monoclinic ZrO2(-111), hydroxylated (4.5 bridging OH per nm²), bis(cyclopentadienyl)dimethylhafnium adsorbed, 1.33 nm² supercell by r²SCAN+rVV10 (remark: includes a rearrangement of the surface) => shortest distance from the molecule's C to the surface's Zr 2.81 Å, net charge of the adsorbed molecule by Bader charge analysis 0.05 e